Simulation summary

Compound; Space group; System; Theory; Remark; log10 of the vacancy-to-host-atom ratio at which half of the iodine is trapped at 100 °C; log10 of the vacancy-to-host-atom ratio at which half of the iodine is trapped at 400 °C; log10 of the vacancy-to-host-atom ratio at which half of the iodine is trapped at 800 °C
cubic Pd; Fm3̄m, #225; I bound to a monovacancy; PBEsol on rescaled r²SCAN geometries; "not checked against measurements; run without spin, though r2SCAN would give the crystal moments; the small cell strains the interstitial, raising its energy"; -77.7; -43.1; -27.0